Simulation summary

crystal; space group; functional; shear modulus [GPa]; Young's modulus [GPa]
Zn₂HgMgSe₄; I4̄2m; r2SCAN; 21; 57
Bi₃SbTe₆; R3m; r²SCAN+D4; 17; 43